{"compound": "Cu4SSe", "space_group": "Amm2", "method": "DFT (PBE)", "E_f [eV per atom]": -0.08}
{"compound": "monoclinic ordered Mg0.5Zn0.5WO4", "space_group": "P2", "method": "RPBE", "remark": "doubtful: it includes the strain energy of another functional's geometry", "E_f [eV per atom]": -2.03}